| formula | symmetry | method | remark | result |
|---|---|---|---|---|
| KNaAsH | P3m1 | PBEsol | - | effective mass of electrons 0.20 m_0 |
| palladium diarsenide | C2/c | LDA | - | lowest ω_opt(Γ) (< 0 if imaginary) 67.79 1/cm |
| Hf5Hg | P4/mmm | HSE06 | without LO-TO splitting | highest-frequency Γ mode without LO–TO splitting 145 1/cm |
| B5N4P | I-4 | RPA@r2SCAN | - | E_f -0.78 eV per atom |